Simulation summary

r2SCAN+rVV10 run on α-cristobalite SiO2(101) with 4.9 single silanols per nm², gain peak (mostly the O-H stretch of hydrogen-bonded OH bonded to Hf) in the infrared difference spectrum (after less before, reacting groups only, field normal to the surface, 20 cm-1 line width) of the step O-HfBr3* + H2O → O-HfBr2(OH)* + HBr (earlier: HfBr4 binds at O-H and loses Br as HBr), 1.6 nm² cell (remark: such values missed their lab check in r2SCAN+rVV10; the product may have lower forms) finished: harmonic vibrational frequency = 3642 cm^-1